First-principles data

| Compound | Space group | Case | Functional | Result |
|---|---|---|---|---|
| CrP2 | P63/mmc | - | PBEsol+DMFT | largest persistent d-electron local moment in the paramagnet 0.049 μB; largest equal-time local magnetic moment of any d shell 1.913 μB |
| Sc2Cu2Al2InSn | Cmmm | +2.25% biaxial strain in the (100) plane, other dimensions held | r²SCAN | density of states N(E) averaged over approximately E$_F$ ± 0.2 eV 0.431 states/eV per atom; strain energy E$_s$ 11.12 meV/atom; mean biaxial stress (tension positive) 4.185 GPa |